{"formula": "EuAl₂S₄", "sg": "Cccm", "xc": "r2SCAN", "rms displacement at 298 K (S, a) [Å]": 0.090, "rms displacement at 298 K (S, b) [Å]": 0.105, "rms displacement at 298 K (S, c) [Å]": 0.103}
{"formula": "double perovskite Sr₂CaUO₆", "xc": "r2SCAN", "remark": "without LO-TO splitting", "top optical phonon [cm-1]": 722}
{"formula": "low kalsilite (KAlSiO₄)", "case": "hole carriers", "xc": "r2SCAN+SOC", "Seebeck coefficient at 600 K (doping 1e+18 per cm³) [μV/K]": 804, "Seebeck coefficient at 600 K (doping 1e+19 per cm³) [μV/K]": 606, "Seebeck coefficient at 600 K (doping 1e+20 per cm³) [μV/K]": 408, "Seebeck coefficient at 600 K (doping 1e+21 per cm³) [μV/K]": 215}
{"formula": "Ba₂Zn₂(PO₄)₂(TeO₃)", "sg": "P2₁/c", "xc": "r2SCAN", "electronic permittivity": 3.06, "ionic permittivity": 6.45, "refractive index": 1.75, "birefringence": 0.038, "reflectance below the gap": 0.074, "electronic polarisability [Å³ per formula unit]": 26.0}
{"formula": "Rb2AgPS4", "sg": "P-1", "case": "electrons", "xc": "HSE06+SOC", "Seebeck coefficient at 600 K (doping 1e+18 per cm³) [μV/K]": -645, "Seebeck coefficient at 600 K (doping 1e+19 per cm³) [μV/K]": -447, "Seebeck coefficient at 600 K (doping 1e+20 per cm³) [μV/K]": -256, "Seebeck coefficient at 600 K (doping 1e+21 per cm³) [μV/K]": -91}
{"formula": "ordered Mg₀.₂₅Cd₀.₅Zn₀.₂₅Te", "sg": "I-4", "xc": "r2SCAN and r2SCAN+rVV10", "static permittivity": 9.6}
{"formula": "perovskite KMgF₃", "sg": "Pm-3m", "case": "hole carriers", "xc": "r2SCAN+SOC", "Seebeck coefficient at 600 K (doping 1e+18 per cm³) [μV/K]": 870, "Seebeck coefficient at 600 K (doping 1e+19 per cm³) [μV/K]": 672, "Seebeck coefficient at 600 K (doping 1e+20 per cm³) [μV/K]": 474, "Seebeck coefficient at 600 K (doping 1e+21 per cm³) [μV/K]": 276}
{"formula": "AgCuHgSiS4", "sg": "I-4", "xc": "r2SCAN", "electronic permittivity": 8.02, "ionic permittivity": 5.78, "refractive index": 2.83, "birefringence": 0.185, "reflectance below the gap": 0.229, "electronic polarisability [Å³ per formula unit]": 27.7}
{"formula": "K₂PbO₃", "sg": "Pnma", "xc": "r2SCAN", "isochoric specific heat at 298 K [J/(g K)]": 0.393}
{"formula": "TlScSe₂", "sg": "R-3m", "xc": "r2SCAN+SOC", "remark": "The undoped crystal's own electrons and holes change the coefficient by 10 μV/K or more up to 10¹⁸ per cm³ at 900 K, and the second set's often at heavier doping and lower temperature too. Those values hang on the gap, and on giving electrons and holes the same relaxation time. r2SCAN usually makes a gap too narrow. HSE06 gives these bands a gap of 0.88 eV", "undoped Seebeck coefficient (600 K) [μV/K]": 385, "undoped Seebeck coefficient (900 K) [μV/K]": 251}
{"formula": "La₂O₂Te", "sg": "I4/mmm", "case": "conduction electrons", "xc": "HSE06+SOC", "highest power factor over relaxation time (300 K) [×10¹⁰ W/(m K² s)]": 19, "highest power factor over relaxation time (600 K) [×10¹⁰ W/(m K² s)]": 40, "highest power factor over relaxation time (900 K) [×10¹⁰ W/(m K² s)]": 58}
{"formula": "Pb₂HgO₂Cl₂", "sg": "C2/m", "case": "hole carriers", "xc": "HSE06+SOC", "highest power factor over relaxation time (300 K) [×10¹⁰ W/(m K² s)]": 4.6, "highest power factor over relaxation time (600 K) [×10¹⁰ W/(m K² s)]": 14, "highest power factor over relaxation time (900 K) [×10¹⁰ W/(m K² s)]": 24}
{"formula": "SnMoO₂", "sg": "P2/c", "case": "evaluated at temperature T = 300 K", "xc": "r2SCAN+U+rVV10", "cubic forces at classical thermal displacements percent of harmonic": 18, "four phonon percent of heat carrying phonons scattering": 17, "tunnelling percent of conductivity": 2}
{"formula": "KAlAs₂O₇", "sg": "P-1", "case": "conduction electrons", "xc": "HSE06+SOC", "highest power factor over relaxation time (300 K) [×10¹⁰ W/(m K² s)]": 2.9, "highest power factor over relaxation time (600 K) [×10¹⁰ W/(m K² s)]": 7.9, "highest power factor over relaxation time (900 K) [×10¹⁰ W/(m K² s)]": 14}
{"formula": "wollastonite (CaSiO3)", "sg": "P-1", "case": "electrons", "xc": "r2SCAN+SOC", "highest power factor over relaxation time (300 K) [×10¹⁰ W/(m K² s)]": 2.9, "highest power factor over relaxation time (600 K) [×10¹⁰ W/(m K² s)]": 8.1, "highest power factor over relaxation time (900 K) [×10¹⁰ W/(m K² s)]": 15}
{"formula": "half-Heusler MnPtSb", "xc": "r2SCAN", "rms displacement along one axis at 298 K (Mn) [Å]": 0.089, "rms displacement along one axis at 298 K (Pt) [Å]": 0.084, "rms displacement along one axis at 298 K (Sb) [Å]": 0.079}